First-principles data

compound; space group; system; method; remark; result
hexagonal Be5Zr; P6/mmm, #191; -; PET-OMAD-S (machine-learned potential); -; E_f -0.25 eV/atom
trigonal Pb2SnZr3O9; P-3m1, #164; -; HSEsol; -; calculated bandgap 3.18 eV
BiSbTe3; -; nanosheet, ε_biax = -1.5% in plane; HSE06@PBE; -; calculated Eg^dir 1.459 eV
rhombohedral B2AsSb; R3m, #160; -1% uniaxial strain parallel to [0001]; PBE; -; "E(ε) − E(0) 1.343 meV/atom; uniaxial stress (tension positive) -2.659 GPa"
rhombohedral Zr3CN; R-3, #148; +1.6% uniaxial strain parallel to [0001]; r²SCAN+SOC; -; DOS within ~0.2 eV of EF 0.678 states/eV per atom
monoclinic CoFeF5; P21/c, #14; -; PBE+U; -; E_f -2.50 eV/atom
tetragonal FeGa3; P42/mnm, #136; (001) plane strained biaxially by +1.2%; r2SCAN; -; average electron effective mass 1.01 m_0
orthorhombic ordered BaSi1.5Ge0.5; Imm2, #44; +1.5% uniaxial strain parallel to [010]; PET-OMat-S (machine-learned potential); -; "E(ε) − E(0) 0.807 meV/atom; uniaxial stress (tension positive) 0.652 GPa"
tetragonal PtNiGeSi; P4mm, #99; -; WC; doubtful: it includes the strain energy of another functional's geometry; E_f -0.40 eV/atom
AgBeN; P21/c; -; PBEsol; -; ⟨dNN⟩ (Ag site, 11-fold coordination) 2.698 angstrom
Cd6S5Se; P3m1; -; PET-MAD-S 1.6 (machine-learned potential); -; "Hill-averaged shear modulus GH 15.27 GPa; Hill Young's modulus EH 42.16 GPa; c11 81.54 GPa; c12 51.42 GPa; c13 44.56 GPa; c33 86.97 GPa"
As4SeO; Pc; at 1 GPa; PBEsol+D3(BJ); -; DOS within ~0.4 eV of EF 0.329 states/eV per atom